Relaxed structures from a DFT study of interstitial Ca at the 90° Shockley partial in Si (Fd-3m)

They can include metastable forms and reference structures, such as a clean host or a free molecule. Learned potentials proposed many of the starting structures, and made any amorphous part.

The defect in the dipole's cell (CaSi576), relaxed in r2SCAN:
577
Lattice="18.8433 -18.9121 -0.0004 21.0148 18.9121 -0.0003 0 0 15.3992" pbc="T T T"
Si 16.476 -12.981 0.036
Si 23.09 -12.993 0.043
Si 18.687 -12.197 0.034
Si 25.261 -12.159 0.037
Si 11.942 -9.836 0.026
Si 7.475 -6.656 0.049
Si 9.705 -5.788 0.044
Si 30.816 3.444 0
Si 30.742 5.835 0.03
Si 32.98 6.682 0.035
Si 26.257 9.052 0.003
Si 28.495 9.857 0.029
Si 15.166 12.18 0.028
Si 21.754 12.211 0.034
Si 17.344 13.004 0.033
Si 23.97 12.996 0.045
Si 21.02 -16.152 0.094
Si 16.603 -15.34 0.066
Si 9.694 -3.372 0.066
Si 31.765 -2.825 0.099
Si 5.071 -2.75 0.104
Si 35.42 2.763 0.056
Si 8.651 2.899 0.128
Si 4.351 3.567 0.098
Si 17.253 15.356 0.074
Si 23.875 15.356 0.085
Si 19.431 16.161 0.084
Si 37.992 -0.39 0.157
Si 2.495 0.402 0.18
Si 35.751 0.409 0.182
Si 31.322 -0.527 0.32
Si 4.749 -0.393 0.254
Si 9.092 0.62 0.531
Si 11.358 0.631 1.425
Si 28.772 -0.863 1.622
Si 15.733 -0.395 1.694
Si 24.605 0.397 1.727
Si 26.337 -3.666 1.828
Si 13.144 -3.473 1.824
Si 19.886 -3.54 1.835
Si 28.561 -3.108 1.831
Si 15.442 -2.74 1.822
Si 22.118 -2.738 1.83
Si 22.36 -0.385 1.775
Si 17.992 0.397 1.761
Si 18.278 2.746 1.82
Si 24.946 2.735 1.838
Si 11.777 2.912 1.785
Si 27.249 3.476 1.841
Si 13.99 3.599 1.804
Si 20.514 3.551 1.835
Si 14.054 5.937 1.844
Si 21.935 -9.86 1.92
Si 15.31 -9.817 1.925
Si 28.521 -9.794 1.869
Si 24.127 -9.065 1.912
Si 17.539 -9.043 1.917
Si 30.736 -6.783 1.867
Si 17.559 -6.684 1.877
Si 24.125 -6.733 1.875
Si 26.322 -5.985 1.858
Si 13.083 -5.853 1.878
Si 19.788 -5.898 1.872
Ca 29.852 1.442 1.923
Si 20.627 5.91 1.871
Si 27.342 5.858 1.89
Si 16.258 6.71 1.866
Si 22.861 6.7 1.882
Si 9.689 6.802 1.863
Si 16.279 9.055 1.904
Si 22.897 9.063 1.918
Si 11.906 9.813 1.869
Si 25.13 9.845 1.93
Si 18.477 9.857 1.915
Si 17.714 -16.144 2.011
Si 19.907 -15.352 2.012
Si 13.132 -12.968 1.971
Si 19.791 -12.999 1.967
Si 15.355 -12.18 1.959
Si 21.985 -12.209 1.962
Si 10.818 -9.025 1.954
Si 10.826 -6.62 1.957
Si 32.909 -5.955 1.951
Si 6.319 -5.888 1.979
Si 32.846 -3.618 1.999
Si 6.247 -3.515 2.017
Si 34.993 -2.763 2.005
Si 8.467 -2.65 2.027
Si 5.447 2.768 2.034
Si 32.174 2.789 2.014
Si 34.354 3.591 1.999
Si 7.573 3.662 2.04
Si 7.512 5.994 1.969
Si 29.6 6.63 1.951
Si 29.612 9.035 1.954
Si 18.441 12.211 1.954
Si 25.107 12.216 1.965
Si 20.64 13.003 1.964
Si 20.54 15.359 2.006
Si 22.738 16.15 2.017
Si 1.429 -0.4 2.099
Si 34.687 -0.409 2.121
Si 39.04 0.409 2.087
Si 32.448 0.334 2.22
Si 5.813 0.421 2.204
Si 8.091 -0.312 2.39
Si 12.371 -0.303 3.42
Si 27.78 0.219 3.577
Si 14.662 0.407 3.595
Si 12.022 -2.645 3.741
Si 19.056 -0.399 3.699
Si 25.555 -0.427 3.677
Si 21.303 0.409 3.712
Si 14.995 2.751 3.721
Si 17.215 3.543 3.748
Si 10.777 3.761 3.735
Si 18.639 -9.842 3.849
Si 25.223 -9.83 3.843
Si 20.851 -9.055 3.841
Si 27.42 -9.056 3.8
Si 14.174 -9.044 3.847
Si 14.195 -6.665 3.808
Si 20.868 -6.699 3.805
Si 27.414 -6.739 3.787
Si 29.641 -6.079 3.795
Si 16.449 -5.901 3.798
Si 23.077 -5.905 3.798
Si 29.648 -3.781 3.784
Si 23.159 -3.552 3.766
Si 16.542 -3.539 3.754
Si 18.801 -2.751 3.757
Si 25.372 -2.779 3.752
Si 28.256 2.64 3.85
Si 21.593 2.758 3.76
Si 23.855 3.548 3.767
Si 17.321 5.9 3.787
Si 23.965 5.91 3.804
Si 10.783 6.066 3.775
Si 13.001 6.743 3.774
Si 19.536 6.702 3.799
Si 26.221 6.674 3.816
Si 13.003 9.063 3.794
Si 19.57 9.06 3.835
Si 15.195 9.85 3.831
Si 21.786 9.851 3.847
Si 21.02 -16.154 3.946
Si 16.595 -15.343 3.938
Si 16.471 -12.984 3.894
Si 23.088 -12.995 3.894
Si 18.683 -12.201 3.888
Si 25.259 -12.162 3.889
Si 11.935 -9.844 3.878
Si 7.476 -6.657 3.898
Si 9.705 -5.788 3.895
Si 9.695 -3.373 3.916
Si 31.754 -2.838 3.92
Si 30.777 3.417 3.93
Si 4.35 3.566 3.949
Si 30.724 5.819 3.89
Si 32.965 6.67 3.896
Si 26.256 9.056 3.851
Si 28.495 9.856 3.88
Si 15.161 12.187 3.871
Si 21.755 12.211 3.884
Si 17.339 13.008 3.882
Si 23.971 12.996 3.895
Si 17.243 15.361 3.93
Si 23.875 15.356 3.935
Si 19.423 16.162 3.936
Si 5.071 -2.75 3.954
Si 37.961 -0.391 4.012
Si 2.494 0.401 4.032
Si 35.408 2.761 3.965
Si 8.652 2.899 3.977
Si 4.749 -0.394 4.105
Si 35.701 0.401 4.059
Si 31.26 -0.546 4.216
Si 9.095 0.621 4.38
Si 29.016 -0.61 5.332
Si 11.36 0.631 5.275
Si 15.732 -0.394 5.547
Si 17.989 0.398 5.618
Si 24.575 0.401 5.628
Si 11.778 2.913 5.634
Si 28.522 -9.799 5.721
Si 30.739 -6.8 5.725
Si 17.551 -6.693 5.73
Si 24.156 -6.698 5.726
Si 13.082 -5.853 5.729
Si 19.781 -5.905 5.726
Si 26.362 -5.931 5.708
Si 26.418 -3.594 5.678
Si 13.144 -3.472 5.675
Si 19.878 -3.546 5.691
Si 28.632 -2.902 5.665
Si 15.442 -2.74 5.673
Si 22.108 -2.744 5.69
Si 22.339 -0.391 5.653
Si 18.276 2.747 5.672
Si 24.926 2.744 5.7
Si 13.991 3.6 5.654
Si 20.512 3.552 5.689
Si 14.054 5.938 5.695
Si 20.626 5.911 5.722
Si 27.331 5.881 5.746
Si 16.257 6.712 5.715
Si 22.86 6.7 5.734
Si 9.69 6.798 5.713
Si 11.908 9.8 5.723
Si 13.102 -13.014 5.826
Si 19.797 -12.993 5.819
Si 15.328 -12.207 5.812
Si 21.992 -12.199 5.813
Si 15.296 -9.837 5.777
Si 21.948 -9.845 5.771
Si 17.526 -9.055 5.768
Si 10.816 -9.025 5.806
Si 24.143 -9.04 5.763
Si 10.826 -6.62 5.808
Si 32.905 -5.954 5.796
Si 6.319 -5.889 5.829
Si 32.836 -3.614 5.844
Si 27.216 3.506 5.766
Si 7.513 5.992 5.82
Si 29.598 6.632 5.812
Si 29.611 9.036 5.807
Si 16.278 9.058 5.751
Si 22.897 9.063 5.768
Si 25.13 9.844 5.781
Si 18.476 9.859 5.763
Si 18.439 12.213 5.802
Si 25.108 12.215 5.814
Si 20.639 13.003 5.813
Si 17.721 -16.142 5.869
Si 19.913 -15.348 5.865
Si 6.248 -3.516 5.865
Si 34.98 -2.752 5.858
Si 8.467 -2.65 5.876
Si 1.422 -0.402 5.947
Si 39.03 0.409 5.934
Si 31.981 2.655 5.874
Si 5.448 2.767 5.883
Si 34.198 3.529 5.859
Si 7.574 3.661 5.89
Si 20.537 15.359 5.854
Si 22.736 16.149 5.866
Si 34.603 -0.406 5.993
Si 32.3 0.301 6.128
Si 5.818 0.421 6.052
Si 8.094 -0.312 6.238
Si 12.369 -0.303 7.271
Si 28.016 0.305 7.324
Si 14.659 0.408 7.446
Si 25.721 -0.399 7.489
Si 27.424 -9.049 7.648
Si 27.423 -6.73 7.635
Si 29.642 -6.053 7.633
Si 16.446 -5.902 7.649
Si 23.093 -5.889 7.647
Si 29.647 -3.749 7.605
Si 16.54 -3.54 7.607
Si 23.19 -3.534 7.612
Si 18.797 -2.751 7.612
Si 25.411 -2.744 7.594
Si 12.021 -2.645 7.591
Si 19.049 -0.398 7.559
Si 21.293 0.41 7.58
Si 28.398 2.642 7.624
Si 14.993 2.751 7.572
Si 21.586 2.76 7.617
Si 17.213 3.545 7.599
Si 23.846 3.55 7.631
Si 10.777 3.76 7.586
Si 17.32 5.903 7.636
Si 10.783 6.065 7.626
Si 13.002 6.741 7.627
Si 19.536 6.703 7.65
Si 13.005 9.06 7.649
Si 16.466 -12.988 7.741
Si 23.092 -12.991 7.744
Si 18.68 -12.201 7.736
Si 25.263 -12.157 7.738
Si 11.931 -9.849 7.729
Si 18.641 -9.841 7.697
Si 25.229 -9.824 7.692
Si 14.17 -9.048 7.698
Si 20.855 -9.049 7.691
Si 7.475 -6.656 7.749
Si 14.194 -6.667 7.659
Si 20.879 -6.691 7.653
Si 9.704 -5.788 7.745
Si 30.723 5.793 7.742
Si 23.963 5.912 7.658
Si 26.219 6.681 7.678
Si 32.954 6.665 7.744
Si 19.569 9.061 7.684
Si 26.254 9.06 7.706
Si 15.196 9.85 7.678
Si 21.785 9.851 7.697
Si 28.494 9.858 7.732
Si 15.162 12.187 7.717
Si 21.754 12.21 7.733
Si 17.339 13.008 7.731
Si 23.971 12.995 7.744
Si 21.027 -16.152 7.794
Si 16.571 -15.347 7.779
Si 9.695 -3.373 7.766
Si 31.773 -2.875 7.803
Si 5.071 -2.75 7.802
Si 35.375 2.757 7.791
Si 8.653 2.898 7.827
Si 30.734 3.378 7.757
Si 4.355 3.569 7.798
Si 17.24 15.36 7.776
Si 23.875 15.355 7.783
Si 19.42 16.162 7.783
Si 4.753 -0.394 7.949
Si 37.95 -0.392 7.857
Si 2.502 0.403 7.872
Si 35.685 0.399 7.899
Si 31.324 -0.594 8.172
Si 9.093 0.62 8.231
Si 11.358 0.631 9.125
Si 29.075 -0.609 9.17
Si 15.726 -0.394 9.4
Si 24.668 0.399 9.443
Si 26.434 -3.581 9.523
Si 13.141 -3.473 9.525
Si 19.892 -3.54 9.537
Si 28.651 -2.893 9.506
Si 15.439 -2.74 9.524
Si 22.128 -2.736 9.534
Si 22.402 -0.386 9.483
Si 17.982 0.399 9.472
Si 18.272 2.748 9.524
Si 24.968 2.744 9.539
Si 11.777 2.912 9.485
Si 27.272 3.475 9.55
Si 13.99 3.598 9.505
Si 20.507 3.554 9.542
Si 14.055 5.935 9.546
Si 15.298 -9.836 9.625
Si 21.952 -9.841 9.619
Si 28.523 -9.794 9.57
Si 17.529 -9.052 9.617
Si 24.147 -9.034 9.611
Si 30.738 -6.78 9.569
Si 17.557 -6.69 9.578
Si 24.165 -6.691 9.575
Si 13.081 -5.854 9.578
Si 19.789 -5.899 9.573
Si 26.37 -5.919 9.555
Si 20.625 5.913 9.573
Si 27.342 5.857 9.59
Si 16.257 6.714 9.565
Si 22.859 6.702 9.586
Si 9.691 6.802 9.563
Si 16.278 9.06 9.601
Si 22.896 9.064 9.62
Si 11.906 9.816 9.57
Si 25.128 9.848 9.634
Si 18.477 9.858 9.613
Si 18.44 12.212 9.65
Si 17.718 -16.14 9.705
Si 19.911 -15.346 9.707
Si 13.103 -13.015 9.671
Si 19.799 -12.991 9.665
Si 15.328 -12.206 9.659
Si 21.994 -12.195 9.661
Si 10.815 -9.025 9.655
Si 10.825 -6.621 9.658
Si 32.916 -5.97 9.654
Si 6.318 -5.887 9.678
Si 32.859 -3.639 9.715
Si 6.247 -3.515 9.715
Si 34.994 -2.755 9.714
Si 8.466 -2.65 9.726
Si 31.974 2.655 9.709
Si 5.451 2.768 9.732
Si 34.195 3.526 9.701
Si 7.576 3.663 9.739
Si 7.514 5.995 9.669
Si 29.6 6.629 9.656
Si 29.611 9.033 9.655
Si 25.107 12.218 9.666
Si 20.64 13.003 9.661
Si 20.539 15.358 9.7
Si 22.737 16.149 9.712
Si 1.434 -0.4 9.784
Si 39.05 0.413 9.762
Si 34.641 -0.405 9.857
Si 5.815 0.421 9.901
Si 32.356 0.316 10.037
Si 8.092 -0.312 10.089
Si 12.365 -0.303 11.121
Si 28.079 0.289 11.206
Si 25.766 -0.395 11.34
Si 14.654 0.408 11.297
Si 25.425 -2.737 11.442
Si 12.019 -2.645 11.441
Si 19.068 -0.398 11.396
Si 21.324 0.407 11.408
Si 14.991 2.751 11.423
Si 17.211 3.547 11.45
Si 10.776 3.76 11.436
Si 18.646 -9.837 11.545
Si 25.231 -9.82 11.54
Si 14.172 -9.045 11.545
Si 20.859 -9.044 11.539
Si 27.426 -9.042 11.497
Si 14.196 -6.665 11.507
Si 20.885 -6.687 11.501
Si 27.428 -6.721 11.484
Si 29.646 -6.036 11.483
Si 16.449 -5.9 11.496
Si 23.099 -5.883 11.495
Si 29.657 -3.728 11.458
Si 16.544 -3.538 11.453
Si 23.201 -3.527 11.46
Si 18.803 -2.749 11.456
Si 28.418 2.638 11.451
Si 21.599 2.758 11.459
Si 23.862 3.544 11.464
Si 17.319 5.904 11.486
Si 23.969 5.907 11.505
Si 10.783 6.065 11.475
Si 13.001 6.743 11.474
Si 19.535 6.704 11.5
Si 26.226 6.672 11.517
Si 13.004 9.063 11.494
Si 19.569 9.062 11.535
Si 15.198 9.846 11.533
Si 21.785 9.852 11.548
Si 21.026 -16.151 11.638
Si 16.584 -15.341 11.62
Si 16.474 -12.983 11.586
Si 23.093 -12.99 11.592
Si 18.686 -12.196 11.583
Si 25.263 -12.154 11.587
Si 11.934 -9.847 11.576
Si 7.474 -6.655 11.598
Si 9.704 -5.788 11.594
Si 9.693 -3.372 11.616
Si 35.395 2.764 11.625
Si 30.75 3.384 11.601
Si 4.355 3.57 11.645
Si 30.731 5.797 11.586
Si 32.961 6.668 11.59
Si 26.256 9.054 11.553
Si 28.494 9.859 11.578
Si 15.167 12.181 11.577
Si 21.754 12.212 11.583
Si 17.345 13.003 11.581
Si 23.97 12.997 11.595
Si 17.251 15.353 11.627
Si 23.875 15.357 11.633
Si 19.429 16.161 11.632
Si 31.792 -2.871 11.657
Si 5.071 -2.75 11.652
Si 38 -0.388 11.69
Si 2.497 0.403 11.722
Si 35.766 0.415 11.723
Si 8.652 2.898 11.677
Si 4.749 -0.393 11.8
Si 31.386 -0.587 12.051
Si 9.091 0.62 12.081
Si 11.356 0.631 12.976
Si 29.126 -0.596 13.091
Si 15.731 -0.394 13.243
Si 22.401 -0.39 13.326
Si 17.989 0.399 13.309
Si 24.67 0.387 13.286
Si 11.776 2.912 13.336
Si 27.252 3.482 13.347
Si 28.523 -9.795 13.418
Si 30.74 -6.785 13.413
Si 17.558 -6.688 13.425
Si 24.166 -6.688 13.424
Si 13.083 -5.851 13.427
Si 19.788 -5.899 13.42
Si 26.371 -5.915 13.405
Si 26.436 -3.575 13.375
Si 13.143 -3.472 13.373
Si 19.891 -3.54 13.383
Si 28.653 -2.881 13.364
Si 15.441 -2.74 13.371
Si 22.126 -2.738 13.379
Si 18.277 2.748 13.369
Si 24.957 2.734 13.384
Si 13.989 3.6 13.356
Si 20.514 3.553 13.385
Si 14.053 5.938 13.395
Si 20.627 5.911 13.42
Si 27.345 5.863 13.439
Si 16.257 6.712 13.417
Si 22.862 6.7 13.432
Si 9.69 6.801 13.411
Si 11.907 9.812 13.416
Si 17.728 -16.139 13.548
Si 13.117 -13.005 13.514
Si 19.8 -12.99 13.514
Si 15.34 -12.199 13.505
Si 21.995 -12.194 13.51
Si 15.303 -9.831 13.473
Si 21.953 -9.84 13.468
Si 10.818 -9.022 13.502
Si 17.532 -9.049 13.464
Si 24.148 -9.033 13.46
Si 10.827 -6.619 13.507
Si 32.916 -5.964 13.509
Si 6.318 -5.888 13.528
Si 32.025 2.654 13.525
Si 34.224 3.54 13.536
Si 7.513 5.993 13.518
Si 29.605 6.638 13.494
Si 29.612 9.04 13.502
Si 16.279 9.056 13.454
Si 22.897 9.063 13.468
Si 25.13 9.844 13.481
Si 18.477 9.857 13.464
Si 18.442 12.21 13.502
Si 25.107 12.215 13.515
Si 20.641 13.003 13.513
Si 19.918 -15.345 13.554
Si 32.856 -3.631 13.579
Si 6.246 -3.515 13.566
Si 35 -2.757 13.558
Si 8.466 -2.65 13.577
Si 1.434 -0.399 13.642
Si 39.05 0.413 13.623
Si 5.446 2.768 13.582
Si 7.573 3.662 13.589
Si 20.542 15.359 13.552
Si 22.74 16.151 13.564
Si 34.729 -0.398 13.655
Si 5.812 0.421 13.752
Si 8.089 -0.312 13.939
Si 32.497 0.336 13.851
Si 12.369 -0.304 14.97
Si 28.035 0.257 15.065
Si 14.66 0.407 15.144
Si 19.061 -0.398 15.24
Si 25.726 -0.399 15.211
Si 21.31 0.408 15.245
Si 27.423 -9.049 15.345
Si 20.878 -6.691 15.349
Si 27.42 -6.73 15.332
Si 29.644 -6.056 15.328
Si 16.451 -5.898 15.345
Si 23.09 -5.892 15.344
Si 29.657 -3.752 15.295
Si 16.544 -3.536 15.302
Si 23.187 -3.534 15.308
Si 18.803 -2.75 15.303
Si 25.406 -2.746 15.291
Si 12.021 -2.646 15.29
Si 28.377 2.679 15.255
Si 14.994 2.751 15.271
Si 21.597 2.758 15.306
Si 17.215 3.544 15.297
Si 23.86 3.545 15.312
Si 10.775 3.761 15.286
Si 17.321 5.901 15.336
Si 10.782 6.066 15.325
Si 13 6.745 15.324
Si 19.537 6.702 15.349
Si 13.003 9.065 15.344
Si 18.644 -9.838 15.394
Si 25.226 -9.826 15.389
Si 14.179 -9.038 15.394
Si 20.856 -9.048 15.388
Si 14.198 -6.66 15.356
Si 23.968 5.907 15.353
Si 26.225 6.669 15.367
Si 19.57 9.06 15.385
Si 15.198 9.845 15.384
Si 21.785 9.851 15.397
